Calculated properties

1. (Sc, W) co-doped anatase TiO₂ (2 Sc_Ti + 1 W_Ti in 16 f.u.), most stable configuration found, cell and ions fully relaxed, C2 symmetry, ideal anatase axes (a ≤ b), single-domain response at fixed strain, T = 0 K: PBEsol (remark: the same calculation in r2SCAN+rVV10 missed its lab check; functionals give different space groups) permittivity between fields of ±1 MV/cm (along b) 75.1, polarization induced by 1 MV/cm (along b, in the stiffer sense) 5.62 μC/cm², energy density stored at 1 MV/cm (along b, in the stiffer sense) 2.54 J/cm³, polarization induced by 1 MV/cm (along b, in the softer sense) 7.49 μC/cm², energy density stored at 1 MV/cm (along b, in the softer sense) 2.61 J/cm³
2. clean (111) facet of Cu, reaction HfCl4 → HfCl3* + Cl* at a full inhibitor layer of pyrrole (bound by pyrrole → C4H4N* + ½ H2; 4.0 per nm²), surface cell area 1.48 nm², p = 10 Pa: transition-state theory on r²SCAN+rVV10 (remark: not checked against measurements; an unconfirmed saddle; the inhibitors move aside, over an unknown barrier; with estimated vibrations) log10 of the prefactor of the reaction from the adsorbed state in s⁻¹ (250 °C) 13.1, log10 of the rate constant of the reaction from the adsorbed state in s⁻¹ (250 °C) 7.6
3. amorphous 5:1:3 indium-gallium-zinc oxide, O atom (bonded to 3 In at 2.04 to 2.09 Å), no defects, quench #3: HSE06 on r²SCAN geometries (remark: such values missed their lab check; a learned potential made the glass) quadrupole coupling C_Q of ¹⁷O 4.62 MHz
4. uncovered (110) face of tungsten, surface W atom (bonded to 10 W, and to B and 2 Cl of the adsorbate; 0.2 Å above the adsorbate-free surface's top heavy atom) beside reacted BCl3 (split into BCl (on W) and 2 × Cl (on W)), at a coverage of 0.88/nm²: r²SCAN ΔSCF on r²SCAN+rVV10 geometries (remark: its lab check passed, but had no case like this; other products may be lower) core-level W 4f7/2 binding energy (from the Fermi level, calibrated to one measured line) 31.50 eV, core-level W 4f7/2 binding-energy shift (relative to the substrate's own line) 0.11 eV, initial-state part of the W 4f7/2 shift (relative to the substrate's own line) 0.35 eV, final-state (screening) part of the W 4f7/2 shift (relative to the substrate's own line) -0.24 eV
5. uncovered (0001) face of ruthenium, surface Ru atom (bonded to H and 9 Ru, and to S of the adsorbate; 0.1 Å above the adsorbate-free surface's top heavy atom) beside reacted BuSH (split into C4H9S (on Ru) and H (on Ru)), at a coverage of 0.99/nm²: RPBE ΔSCF on r²SCAN+rVV10 geometries (remark: its lab check passed, but had no case like this; other products may be lower) core-level Ru 3d5/2 binding energy (from the Fermi level, calibrated to one measured line) 279.79 eV, core-level Ru 3d5/2 binding-energy shift (relative to the substrate's own line) -0.21 eV
6. reaction Ir(C2H4)2(acac)(g) + 3 NH3(g) → Ir(s) + 2 C2H4(g) + 3 HCN(g) + 2 CO(g) + 13/2 H2(g), acac: acetylacetonate: ωB97M(2) with measured sublimation enthalpies (remark: the same calculation in ωB97M-V missed its lab check) reaction enthalpy at 298 K 7.64 eV
7. clean Ag(111) single-crystal surface, ordered monolayer of the thiol C12H10S (R-SH → RS* + ½ H2, R = biphenyl-4-yl), packing density 4.63 molecules/nm², 2 per supercell: optB88-vdW on rev-vdW-DF2 geometries (remark: this kind of calculation missed its lab check; without the metal adatoms that real thiolates bind; such changes were mostly too negative; noisy by about 0.05 eV) change in work function on coating -0.66 eV
8. lanthanum- and fluorine-doped HfO₂ in the nonpolar Pbcn o-phase (6.25% of cation sites and 3.12% of anion sites, respectively), 0 GPa, Hf₃₀La₂O₆₂F₂ quasirandom supercell, single configuration: HSE06 on r²SCAN+rVV10 geometries (remark: not checked against measurements) highest filled level relative to the polar Pca21 phase's (aligned at the anions) -0.30 eV, lowest empty level relative to the polar Pca21 phase's (aligned at the anions) 0.16 eV
9. [NbOF₂(OH)(H₂O)₂] (solvent: water), singlet with an octahedral ligand arrangement: ωB97M-V/SMD//B3LYP-D4 with 12 explicit outer waters total intrinsic atomic orbital charge on the outer waters 0.24 e
10. the reaction Mo((CH3)3CN)(NH)* → Mo((CH3)3CN)N* + H* on Mo/N-terminated β-Mo2N(001): rev-vdW-DF2 (remark: this method puts whole depositions too far uphill; the program warned about an electronic state) reaction energy (each species adsorbed separately) 0.47 eV
11. amorphous 5:1:6 indium-gallium-zinc oxide, In atom (bonded to 5 O at 2.12 to 2.23 Å), no defects, quench #4: LAK on r²SCAN geometries (remark: such values missed their lab check, which had only other elements; a learned potential made the glass) quadrupole coupling C_Q of ¹¹⁵In 92 MHz
12. (0001) surface of β-Si₃N₄ with NH₂ and NH coverages of 6.0 and 6.0 nm⁻², surface N atom (bonded to 2 H and Si, and to Si of the adsorbate; level with the adsorbate-free surface's top heavy atom) beside intact adsorbed SiH2I2, at a coverage of 0.67/nm²: r²SCAN ΔSCF on r²SCAN+rVV10 geometries (remark: its lab check passed, but had no case like this) core-level N 1s binding energy (from the vacuum level of the adsorbate-free surface, calibrated to one measured line) 403.19 eV, core-level N 1s binding-energy shift (relative to the substrate's own line) 2.77 eV, initial-state part of the N 1s shift (relative to the substrate's own line) 2.18 eV, final-state (screening) part of the N 1s shift (relative to the substrate's own line) 0.59 eV
13. a-In-Zn-O (cation ratio In:Zn = 1:1), In atom (bonded to 5 O; 3.92 Å from the defect) at interstitial H (charge -1; as H on metal; nearest metals Zn at 1.6 Å, Zn at 1.8 Å, In at 2.6 Å, In at 2.8 Å and Zn at 3.2 Å): r2SCAN (remark: not checked against measurements; a learned potential made the glass; usually not the lowest form at this charge; includes a lasting rearrangement of the glass; without the cell's charged background, about 0.2 eV higher per unit of positive charge; with the core hole its sign may differ) initial-state In 1s binding-energy shift (relative to its element's mean in the defect-free film) -0.18 eV, initial-state In 1s binding-energy shift (relative to the same atom without the defect) 0.06 eV
14. O vacancy with added NH near the a-HfO₂/a-InGa₃Zn₂O₈ interface, 0.2 Å into the a-HfO₂ from interface 1: HISS (remark: one site in one model; includes a wider rearrangement of the stack; a lower structure may be missing; the passivant doesn't stay bonded at the defect; not checked against measurements) binding energy (positive if bound) relative to a free NH radical (charge +2 before and after) 1.80 eV, binding energy (positive if bound) relative to a free NH radical (Fermi level at the VBM of amorphous InGa3Zn2O8) 8.44 eV, binding energy (positive if bound) relative to a free NH radical (Fermi level at mid-gap of amorphous InGa3Zn2O8) 4.63 eV
15. gaseous W(OH), name: hydroxotungsten: ωB97M-V//ωB97X-D3(BJ) (remark: a ground state's spin is unsure) ground-state spin multiplicity 4
16. monoclinic HfO2(010) between TiN(001) electrodes, mean line of the regular Ti atoms inside the electrode in a stack: LAK ΔSCF on r²SCAN geometries (remark: one small model of the interface; the stack has a lower, rebuilt form) core-level Ti 2p3/2 binding energy (from the Fermi level, calibrated to one measured line) 454.97 eV
17. Al₂O₃ (amorphous, 7.2 surface OH per nm²), surface Al atom (bonded to 5 O, and to O of the adsorbate; 2.0 Å below the adsorbate-free surface's top heavy atom) beside intact adsorbed RuCpEt(CO)2, at a coverage of 0.90/nm²: r²SCAN on r²SCAN+rVV10 geometries (remark: one small patch, and a learned potential made the glass; the surface is metastable, as it has a lower form) Bader charge of Al (ground state) 2.52 e, Bader charge of Al (with the core hole, counting its charge) 2.97 e
18. an O vacancy near the interface of amorphous Al2O3 on amorphous InGa3Zn2O8, 1.3 Å into the amorphous Al2O3 from interface 2, total charge +1, reaction: H in the O vacancy → the vacancy + H on a nearby anion: HISS (remark: one path at one site in one model; not checked against measurements) forward barrier 2.07 eV, reverse barrier 0.96 eV, reaction energy (final less initial state) 1.12 eV
19. α-cristobalite SiO2(101) with 4.9 single silanols per nm², reaction Zn-O-H* + Hf(NMe2)4 → Zn-O-Hf(NMe2)3* + HNMe2 (next cycle's ligand exchange; following O-H* + ZnMe2 → O-ZnMe* + CH4 and then O-ZnMe* + H2O → O-Zn(OH)* + CH4; the grafted Zn is bonded to one O and one OH of the surface), 1.63 nm² cell: transition-state theory on ωB97M-V//r²SCAN+rVV10 (remark: r2SCAN+rVV10 missed its lab check on barriers; a barrierless path may exist; a lower path may exist; the products lie above the transition state) log10 of the rate constant of crossing the barrier in s⁻¹ (from the adsorbed state, 100 °C) 6.7, log10 of the rate constant of crossing the barrier in s⁻¹ (from the adsorbed state, 200 °C) 8.1, log10 of the rate constant of crossing the barrier in s⁻¹ (from the adsorbed state, 300 °C) 8.9, log10 of the rate constant of crossing the barrier in s⁻¹ (from the adsorbed state, 400 °C) 9.5
20. beta-Ga2O3 in C2/m, vacancy of Ga next to interstitial H, charge -1, spin 1/2, on the Ga site with 4 O at a mean 1.84 Å, about Cs symmetry: r²SCAN on HSE06 geometries net spin on all the Ga atoms -0.02 electrons, net spin on all the H atoms 0.00 electrons, net spin on all the O atoms 1.02 electrons
21. amorphous In-Ga-Zn oxide (In:Ga:Zn = 10:1:1), In atom (bonded to 6 O at 2.08 to 2.30 Å), defect-free, quenched sample 2: r²SCAN with semicore states (remark: such values missed their lab check, which had only other elements; a learned potential made the glass) quadrupole coupling C_Q of ¹¹⁵In -242 MHz
22. gas-phase reaction [AgI]2 → 2 AgI: ωB97M(2)//PBE0-D3(BJ) (remark: not checked against measurements) dissociation enthalpy at 298 K 200.7 kJ/mol
23. gaseous MoOCl, name: chlorooxomolybdenum: ωB97M-V without VV10//ωB97X-D3(BJ) (remark: not checked against measurements) mean static electronic polarizability 9.24 Å³
24. atomic nitrogen occupying a subsurface interstice of nickel/silicon-terminated NiSi(111), axes b < a < c, 1.3 N atoms/nm², most stable site 2.15 to 4.3 Å deep: BEEF-vdW on rescaled rev-vdW-DF2 geometries (remark: the same calculation in rev-vdW-DF2 missed its lab check on pure metals) absorption energy (N taken from gaseous NH3 minus 3/2 H2, negative if exothermic) 2.25 eV, energy relative to N on the surface 2.05 eV
25. hexagonal CSi in P6₃mc, No. 186, substitutional Se on the Si site at the (4,2) single Shockley stacking fault on the (0001) plane, 6H polytype, Zhdanov stacking sequence running towards the silicon face, in the 0 charge state: HSE06 on r²SCAN geometries (remark: not checked against measurements; a lower structure may be missing) segregation energy (on the site nearest the fault plane, negative if bound) 0.110 eV, segregation energy (on the lowest site near the fault, negative if bound) 0.012 eV
26. O₂ on the bare titanium (0001) surface, coverage 0.84 per nm², reacted: split into 2 × O (on Ti), 1 O-O bond opened: rev-vdW-DF2 (remark: the same calculation in r2SCAN+rVV10 missed its lab check; the program warned about an electronic state) reactive adsorption energy from the gas (negative if exothermic) -12.03 eV
27. electron-attachment-induced cleavage of vapor-phase CClBr₃ into neutral CClBr₂ and the atomic bromine anion: r²SCAN-D4//ωB97X-D3(BJ) (remark: not checked against measurements) thermochemical threshold energy at 0 K -1.24 eV
28. pair of neutral Na and Mn atoms in vacuum, lowest-lying state found, central collision (b = 0), energy in the centre-of-mass frame: scalar-relativistic CCSD(T) (remark: not checked against measurements) distance of closest approach (at 3000 eV) 0.2655 Å
29. a-InGaZnO₄ obtained at a quenching rate of 3 K ps⁻¹, Zn atom (bonded to 4 O and 1 H; to 5 O without the defect; 1.76 Å from the defect) at interstitial H (charge -1; as H on metal; nearest metals Zn at 1.6 Å, Zn at 1.8 Å, Ga at 2.8 Å, Ga at 3.0 Å and In at 3.1 Å): HSE06 on r²SCAN geometries (remark: such values missed their lab check; a learned potential made the glass; usually not the lowest form at this charge) quadrupole coupling C_Q of ⁶⁷Zn 20.8 MHz
30. tetragonal Ag₂BaGe₂ in I4/mmm, No. 139, r²SCAN geometry: HSE06 + Boltzmann transport with a constant relaxation time (remark: the same calculation in r2SCAN missed its lab check on Hall coefficients for a constant mean free path) ordinary weak-field Hall coefficient at 295 K (negative if electron-like) (field along a) 0.256 ×10⁻¹⁰ m³/C, ordinary weak-field Hall coefficient at 295 K (negative if electron-like) (field along c) -0.436 ×10⁻¹⁰ m³/C, ordinary weak-field Hall coefficient at 295 K (negative if electron-like) (averaged over directions) 0.025 ×10⁻¹⁰ m³/C
31. a shorted capacitor of tetragonal (P4mm) BaTiO3 (001) between Pt(001) electrodes, 25 cation planes thick, ending in TiO2, fcc Pt strained to fit the film, abrupt single-domain model: r²SCAN+rVV10 (remark: not checked against measurements) lower principal strain of the electrode to fit the film (positive if tensile) 0.8 %, higher principal strain of the electrode to fit the film (positive if tensile) 0.8 %
32. loss of one H atom from adsorbed CH₃NHCH₂ to the Mo(110) surface, leaving CH₃NHCH* and H*: rev-vdW-DF2 C-H distance in the transition state (breaking bond) 1.62 Å, magnitude of the transition state's imaginary frequency (rigid slab) 939 cm-1, net Bader charge on the adsorbate in the transition state -0.67 e, zero-point correction to the forward barrier -0.16 eV